formula & space group & system & theory & remark & result \\
\hline
Zr$_3$Co$_2$In$_3$ & P31m & neutral zirconium-on-cobalt antisite ($\mathrm{Zr_{Co}}$), supercell of 24 atoms & HSE06 & - & near-Fermi-level density of states (DOS, window half-width ≈ 0.4 eV) 0.496 states/eV per atom \\
MgGaAs(1 0 0) surface & C2 & slab thickness = 3.7 Å & HSE06 & - & mean nearest-neighbour (NN) spacing 2.448 Å; geometric slab thickness excluding atomic radii 2.709 Å; min. internuclear distance 2.394 Å \\
W$_2$Cr & - & slab model of the (101) surface, ≈12-Å-thick layer, film plane {310} in the underlying cubic frame & PBEsol & - & near-Fermi-level density of states (DOS, window half-width ≈ 0.2 eV) 0.764 states/eV per atom \\
In$_2$Al$_6$As$_3$Sb$_5$ & R3m & neutral antimony monovacancy ($\mathrm{V_{Sb}}$) (site 4 of 5), 48-atom supercell, referenced to the pure elements & r2SCAN & doubtful: it includes the strain energy of another functional's geometry & formation energy 3.8 eV \\